formula  space group  system  theory  remark  electron effective mass [electron masses]  experimental value
BaSrHf2O6  Fm-3m, No. 225  -  DFT (PBEsol)  -  0.45  -
Mo4SSe7  Pm, No. 6  [100] axis strained uniaxially by -2%  r2SCAN+D3(BJ)  doubtful  0.56  -
open-framework Si (Si24)  Cmcm, No. 63  -  DFT (PBE)  -  0.30  Si (phase not stated): electron mass = 0.19 m_e (light electrons (smaller of two masses))
spinel ZnIn2O4  Fd-3m  +2% uniaxial strain along [111], other dimensions held  DFT-LDA  -  0.15  -
LiCrO2  C2/m, No. 12  -  RPBE  doubtful  1.80  -
TiWO5  I4mm, No. 107  -  LAK  doubtful  0.43  -
HfSiO4  P-42_1m, No. 113  at 2.5 GPa  DFT (PBEsol)  -  1.57  -
NaInO2  R-3m, No. 166  -  LAK  -  0.30  -
SnZnO2  P4mm  -  DFT-LDA  -  0.35  -
CdZnS2  P-4m2, No. 115  [110] axis strained uniaxially by -1%  GLLB-SC  -  0.19  -
willemite-II Si3N4  I-43d  +3.38% shear strain between [001] and [110]  r2SCAN+D4  doubtful  0.84  Si3N4 (amorphous): electron mass = 0.5 m_e (film, approximate value)
MgZnBr4  Cmmm  -  DFT (r2SCAN)  -  0.30  -
AlPO4  I-4, No. 82  under biaxial strain of -2.25% in the (001) plane  optB88-vdW  -  0.55  -
GeSc2Se2Te2  I-4m2, No. 119  -  WC  doubtful: the gap is so narrow that the bands may be inverted  0.44  -
NaNbO3  Pm-3m, No. 221  -  DFT (PBE)  doubtful  0.40  -
MgZn3S2Se2  P3m1, No. 156  at 2 GPa  GLLB-SC  -  0.19  -
Li2Be2AsSb  P-6m2, No. 187  -  SCAN  -  0.25  -
ZnInAlO4  Imma, No. 74  [010] axis strained uniaxially by -3%  DFT (r2SCAN)  -  0.28  -
Nb2O5  I4/mmm, No. 139  -  DFT (PBE)  doubtful  0.39  Nb2O5 (phase not stated): electron mass = 3 m_e (density-of-states)
CuBiC2O6  R-3, No. 148  -  DFT (r2SCAN)  -  1.50  -
CdZn4S5  I-4m2, No. 119  -  DFT-LDA  -  0.16  -
K2TaNbO6  P4mm, No. 99  under biaxial strain of +0.8% in the (001) plane  DFT (PBE)  doubtful  0.42  -
ilmenite NaSbO3  -  under biaxial strain of +1% in the (0001) plane  DFT (r2SCAN)  -  0.40  -
HfZr3S8  Amm2, No. 38  -  DFT (PBEsol)  -  0.16  -